Simulation summary

formula, case, functional, remark, result
"V_O with NH added, near the amorphous Al2O3/amorphous InGaZnO4 interface", "a-InGaZnO4 side of interface 1, d = 2.4 Å", HSE, one site in one model; a nearby site is lower; a lower state of another sort isn't counted; a lower structure may be missing; not checked against measurements, "Eb (positive if bound) relative to an isolated NH radical at fixed charge +2 1.96 eV; binding energy with respect to a gas-phase NH radical (positive when bound) for EF at the valence band edge of amorphous InGaZnO4 1.96 eV; energy required to remove the bound NH as a free radical with the electron chemical potential at mid-gap of amorphous InGaZnO4 2.32 eV; E_bind relative to a free NH radical (Fermi energy at the CBM of amorphous InGaZnO4, positive for exothermic binding) 4.94 eV"
"V_O with NH added, near the amorphous HfO2/amorphous In2O3 interface", "a-In2O3 side of interface 1, d = 2.4 Å", r²SCAN, one site in one model; a lower structure may be missing; not checked against measurements, "E_bind relative to a free NH radical (Fermi energy at the CBM of amorphous In2O3, positive for exothermic binding) 1.87 eV"